DFT results

crystal & space group & system & method & remark & result \\
\hline
NaCl-type LaP & - & biaxially strained by +2.4% in the (001) plane & DFT-PBEsol & - & energy relative to the unstrained cell 17.05 meV/atom; mean in-plane stress, positive in tension 4.128 GPa \\
A15 W & - & - & DFT (LDA) & doubtful: it includes the strain energy of another functional's geometry & energy relative to the fcc structure -397.9 meV/atom \\
perovskite F₃KZn & Pm-3m & -0.75% [001] uniaxial strain & rSCAN & - & electron effective mass 0.46 m_e \\
orthorhombic ordered In₀.₅Ga₀.₅S & I222 & - & SevenNet-l3i5 (machine-learned potential) & - & volume 23.9 Å³/atom \\